Task: estimate the GGA-PBEsol result for GaN with dual cation substitution by Ca (16.7%) and Ti (16.7%) in the layered-hexagonal (h-BN-type) phase, layers held planar (+2% biaxial strain relative to the wurtzite phase's (0001) plane, one Ga32Ca8Ti8N48 SQS cell) (remark: not checked against measurements).
Answer: ΔE relative to the wurtzite film 261.8 meV per formula unit

Task: estimate the GGA-PBEsol result for AlN with dual cation substitution by Zn (8.33%) and Ti (8.33%) in the layered-hexagonal (h-BN-type) phase, layers held planar (0% biaxial strain relative to the wurtzite phase's (0001) plane, one Al40Zn4Ti4N48 SQS cell) (remark: not checked against measurements).
Answer: ΔE relative to the wurtzite film 318.3 meV per formula unit

Q: What does DFT-LDA give for planar-constrained hexagonal h-GaN with 33.3% of the cations replaced by Gd (-2% biaxial strain relative to the wurtzite phase's (0001) plane, one Ga32Gd16N48 SQS cell) (remark: not checked against measurements)?
A: The ΔE relative to the wurtzite film is 408.9 meV per formula unit.

Task: estimate the DFT-LDA result for AlN with dual cation substitution by Ca (8.33%) and Ti (8.33%) in the layered-hexagonal (h-BN-type) phase, layers held planar (-1% biaxial strain relative to the wurtzite phase's (0001) plane, one Al40Ca4Ti4N48 SQS cell) (remark: not checked against measurements).
Answer: ΔE relative to the wurtzite film 401.1 meV per formula unit

Q: What does r²SCAN give for GaN with dual cation substitution by Zn (8.33%) and Ti (8.33%) in the layered-hexagonal (h-BN-type) phase, layers held planar (0% biaxial strain relative to the wurtzite phase's (0001) plane, one Ga40Zn4Ti4N48 SQS cell) (remark: not checked against measurements)?
A: The ΔE relative to the wurtzite film is 463.0 meV per formula unit.

Q: What does r²SCAN give for planar-constrained hexagonal h-AlN with 33.3% of the cations replaced by Y (+3% biaxial strain relative to the wurtzite phase's (0001) plane, one Al32Y16N48 SQS cell) (remark: not checked against measurements)?
A: The ΔE relative to the wurtzite film is 198.5 meV per formula unit.

Q: What does GGA-PBEsol give for layered-hexagonal Al0.75Sc0.25N (constrained flat) with O at a 6.25% anion-site fraction and cation vacancies at a 2.08% cation-site fraction for charge balance (+3% biaxial strain relative to the wurtzite phase's (0001) plane, one Al35Sc12N45O3 SQS cell) (remark: not checked against measurements)?
A: The ΔE relative to the wurtzite film is 76.1 meV per formula unit.

Q: What does r²SCAN+rVV10 give for AlN with dual cation substitution by Mg (8.33%) and Zr (8.33%) in the layered-hexagonal (h-BN-type) phase, layers held planar (+3% biaxial strain relative to the wurtzite phase's (0001) plane, one Al40Mg4Zr4N48 SQS cell) (remark: not checked against measurements)?
A: The ΔE relative to the wurtzite film is 135.9 meV per formula unit.